Calculated properties

Calculations on dissociation of adsorbed N2H4 into 2 NH2* on Ir(111) precovered with 1.2 EtCp nm⁻² (slab area 1.61 × 10⁻¹⁴ cm² per cell) with harmonic transition-state theory on RPBE//rev-vdW-DF2 (remark: any barrier to entering the layer is left out) yield a log10 of the reactive sticking probability at 300 °C, assuming no blocking by the layer of -2.7.
Calculations on the reaction CoCp(CO)2* → Co(CO)2* + (Cp)* on Co/Si-terminated CoSi(100) precovered with 6.4 Cl per nm² (slab area 1.56 × 10⁻¹⁴ cm² per cell) with harmonic transition-state theory on optB88-vdW//rev-vdW-DF2 (remark: the same calculation in rev-vdW-DF2 missed its lab check on clean surfaces' barriers; the surface itself rearranges; the layer rearranges into a higher form than its reference, and a lower one may exist; any barrier to entering the layer is left out; DFT didn't follow the whole path; may be too fast, as any rise to the separated fragments isn't counted) yield a log10 of the reactive sticking probability at 300 °C, assuming no blocking by the layer of -6.6.